Calculated properties

Compound, Symmetry, System, Method, Result
RuPt, "P4/mmm, No. 123", "Ir at the Ru position, biaxial ε_∥ = -1.6% on (001), doping level 1/16", GGA-PBEsol, density of states within about 0.4 eV of the Fermi level 1.292 states/eV per atom
Ta2MoCo, Fm-3m, "(110) surface, 4.5 Å film", rev-vdW-DF2, density of states within about 0.2 eV of the Fermi level 1.339 states/eV per atom; largest spin moment on one atom 0.000 μB